Calculated properties

We ran PBEsol on GeSi₆C (space group No. 38) (+1.5% uniaxial strain along [001]) and found that its mean density of states in a window of roughly ±0.2 eV centred on EF is 0.125 states/eV per atom, its strain-induced change in total energy is 1.241 meV per atom and its tension-positive uniaxial stress is 1.685 GPa.
We ran HSE06 on SrCa₂Cr₃Ni₃P₆ (space group No. 22) (at 9 GPa) and found that its mean density of states in a window of roughly ±0.4 eV centred on EF is 0.303 states/eV per atom.
We ran HSE06 on wolframite-type scandium tantalate (space group No. 13) (+2.4% uniaxial strain along [010]) and found that its volume per atom is 12 Å^3/atom.
When Ta₃Mn₂Ag (space group No. 123) is calculated with PBEsol+DMFT, the maximum long-time d-shell magnetic moment in the paramagnetic phase is 0.127 Bohr magnetons, the maximum instantaneous local moment of a d shell is 1.760 Bohr magnetons and the m*/m_band is 1.075.
When Fe (space group Fm-3m) (+1.5% uniaxial strain along [111], other dimensions held) is calculated with rMS-RPBEl, the mean density of states in a window of roughly ±0.2 eV centred on EF is 1.233 states/eV per atom, the Fermi velocity averaged over the Fermi surface is 2.965 10⁵ m/s and the spin polarisation near the Fermi level is -36.64 %.
We ran LDA+U on NiC₂N₂SeS (space group No. 8) (spins parallel) and found that its calculated energy gap is 0.8 eV.
When C₁₀H₈Br₂Fe (space group No. 4) (at 1 GPa) is calculated with HSE06+D3(BJ), the calculated smallest direct gap is 4.897 eV.
We ran r2SCAN on CdZn₃S₃Se (space group No. 8) and found that its softest optical mode frequency at q = 0 (negative if unstable) is 50.74 cm⁻¹.
We ran HSE06 on Rb₄K₈SbAsBi₂ (space group No. 44) (at 4 GPa) and found that its calculated smallest direct gap is 1.140 eV.
We ran r2SCAN on Ni₅GeSi (space group No. 123) (+1% biaxial strain in the (110) plane) and found that its calculated energy gap is 0.0 eV.
When CsZnP (space group P-6m2) (-2.4% uniaxial strain along [1-100]) is calculated with vdW-DF2, the average electron effective mass is 0.09 m_0.
We ran SCAN on BaAu2AlGa (space group Pmm2) (+3.6% shear strain between [010] and [001]) and found that its calculated energy gap is 0.0 eV.
We ran PBEsol on copper carbodiimide (CuCN₂) (space group No. 166) and found that its mean density of states in a window of roughly ±0.2 eV centred on EF is 0.488 states/eV per atom and its Fermi velocity averaged over the Fermi surface is 3.895 10⁵ m/s.
We ran MACE-MPA-0 (machine-learned potential) on FeCo₂Ni₂ (space group No. 160) and found that its softest optical mode frequency at q = 0 (negative if unstable) is 80.54 cm⁻¹.
We ran LDA on In₂Ga₂PAs₃ (space group No. 216) (remark: doubtful: it includes the strain energy of another functional's geometry) and found that its enthalpy of formation is -0.2 eV/atom.
We ran SOGGA on Ba₂Ca₂SbBiS (space group No. 107) (remark: doubtful) and found that its harmonic average of the effective mass of holes over crystal directions is 0.172 m_0.